Compound & Case & Functional & Remark & Vertical transition level relative to the valence band maximum of Al$_{0.25}$Ga$_{0.75}$N, q = 0 → +1 [eV] & Lattice relaxation energy following the vertical 0 → +1 transition [eV] & Offset ΔQ of the potential energy minima in the configuration coordinate diagram, +1/0 [amu^½ Å] \\
\hline
N_O substitutional defect near the Al$_{2}$O$_{3}$/Al$_{0.25}$Ga$_{0.75}$N(0001) interface & depth 2.8 Å in a-Al$_{2}$O$_{3}$ from interface 1 with the Ga face (0001) of Al$_{0.25}$Ga$_{0.75}$N, site with 4 Al neighbours & HSE06 & one site in one model; a metastable level; includes a wider rearrangement of the stack; its depth differs with its charge; this method missed its lab check; includes rebonding & -0.25 & 2.53 & 11.0 \\